Calculated properties

formula & system & method & remark & reaction energy (each species adsorbed separately) [eV] \\
\hline
transfer of one chlorine atom from SiH$_{2}$Cl$_{2}$* to the surface, leaving SiH$_{2}$Cl*, on NiSi(111) (Ni/Si-terminated, 2.6 preadsorbed PF$_{3}$/nm²) & supercell area of 1.16 nm² & RPBE//rev-vdW-DF2 & not checked against measurements & -1.06 \\